First-principles data

Calculations on Al2SiSe (I-42d) with HSE03 yield a direction-averaged hole mass mh (harmonic mean) of 0.552 m0. Calculations on SnSi5C2Ge4 (P3m1, #156) with r²SCAN+SOC yield a N(E) within ~0.4 eV of EF of 0.071 states/eV per atom.